crystal  symmetry  system  method  shortest distance between the two Zr atoms [Å]
monoclinic Sn7ZrPt8  C2/m, #12  pair in the close arrangement  r²SCAN  3.687
monoclinic Ru17Zr  C2/m, #12  pair in the close arrangement  r²SCAN  2.880